[DFT-r2SCAN] Lu2RhAl4Si2 (I4/mmm): calculated energy band gap = 0.00 eV
[DFT-r2SCAN] strontium copper nitride Sr2CuN2 (I4/mmm, #139): crystallographic density D_x = 4.85 g cm⁻³, energy above the convex hull of competing phases = 42 meV atom⁻¹, E_coh per atom = 3.98 eV atom⁻¹, DOS at E_F = 0.43 per eV per atom